Y₄Ga₂O₉(111̄) slab in P2₁/c / r2SCAN meta-GGA / surface energy 1.24 J m-2
Hg3TiS2F6 in P-3m1, (10-11) surface / r2SCAN+U+rVV10 (remark: perhaps lowered by a distortion) / surface energy 0.27 J m-2
CuMgInTe₃(201) slab in C222₁ / r2SCAN meta-GGA / surface energy 0.42 J m-2
HfTaAs(101) slab in Pnma / r2SCAN meta-GGA / surface energy 1.97 J m-2
Cu₂ZnSiTeSe₃(111) slab in Cm / r2SCAN meta-GGA / surface energy 0.43 J m-2
BeZnSn₂As₄(112) slab in I4̄ / r2SCAN+rVV10 (remark: may be polar) / surface energy 0.96 J m-2
Ba₄AsSBr₂(101̄) slab in P2/m / r2SCAN+rVV10 / surface energy 0.46 J m-2
La₄InSb₂(301) slab in I4̄2d / r2SCAN+rVV10 / surface energy 0.98 J m-2
Y2CuGe3 in P6/mmm, (20-21) surface / r2SCAN+rVV10 / surface energy 1.10 J m-2
AgHg2InTe4 in I-42m, (110) surface / r2SCAN meta-GGA / surface energy 0.22 J m-2
K₃In₃Bi₂(011) slab in Cmcm / r2SCAN meta-GGA / surface energy 0.20 J m-2
CaGdHg₂(331) slab in Fm3̄m / r2SCAN meta-GGA / surface energy 0.87 J m-2
Ag₃Pb₂Cl₇(511) slab in Cmc2₁ / r2SCAN+rVV10 / surface energy 0.34 J m-2
Ag₂HgGeTeS₃(001) slab in Cm / r2SCAN+rVV10 (remark: may be polar) / surface energy 0.88 J m-2
NbMo4 in R-3m, (10-10) surface / r2SCAN meta-GGA / surface energy 3.06 J m-2
Rb₅Sb₂P₂(001) slab in C2/m / r2SCAN meta-GGA / surface energy 0.19 J m-2